Computed values

DFT (r2SCAN) run on amorphous ternary oxide containing indium and gallium in a mole ratio of 2 to 1, In atom (bonded to 5 O; 2.84 Å from the defect) at interstitial H (charge +1; as a hydroxyl; nearest metals Ga at 2.5 Å, In at 2.7 Å, In at 2.8 Å, Ga at 3.1 Å and In at 3.1 Å) (remark: such values missed their lab check, which had only other elements; a learned potential made the glass; includes a lasting rearrangement of the glass) finished: C_Q(¹¹⁵In) = -220 MHz, electric field gradient asymmetry parameter = 0.19
DFT (r2SCAN) run on amorphous ternary oxide containing indium and gallium in a mole ratio of 3 to 1, In atom (bonded to 5 O; to 6 O without the defect; 3.83 Å from the defect) at interstitial H (charge +1; as a hydroxyl; nearest metals Ga at 2.2 Å, In at 2.6 Å, In at 3.0 Å, Ga at 3.1 Å and In at 3.2 Å) (remark: such values missed their lab check, which had only other elements; a learned potential made the glass) finished: C_Q(¹¹⁵In) = 211 MHz, electric field gradient asymmetry parameter = 0.80
DFT (r2SCAN) run on amorphous ternary oxide containing indium and zinc in a mole ratio of 5 to 1, In atom (bonded to 5 O at 2.02 to 2.22 Å), undefected host, quenched structure no. 7 (remark: such values missed their lab check, which had only other elements; a learned potential made the glass) finished: C_Q(¹¹⁵In) = 252 MHz, electric field gradient asymmetry parameter = 0.67
LAK on r2SCAN geometries run on amorphous oxide with a metal composition of In:Ga:Zn = 3:1:1, In atom (bonded to 5 O; 3.33 Å from the defect) at interstitial H (charge -1; as H on metal; nearest metals Zn at 1.6 Å, Ga at 1.8 Å, In at 3.1 Å, In at 3.3 Å and In at 3.3 Å) (remark: such values missed their lab check, which had only other elements; a learned potential made the glass; usually not the lowest form at this charge) finished: C_Q(¹¹⁵In) = 272 MHz
LAK on r2SCAN geometries run on amorphous ternary oxide containing indium and zinc in a mole ratio of 2 to 1, In atom (bonded to 6 O; 2.64 Å from the defect) at interstitial H (charge +1; as a hydroxyl; nearest metals Zn at 2.4 Å, In at 2.5 Å, In at 2.6 Å, In at 2.7 Å and Zn at 2.8 Å) (remark: such values missed their lab check, which had only other elements; a learned potential made the glass) finished: C_Q(¹¹⁵In) = -283 MHz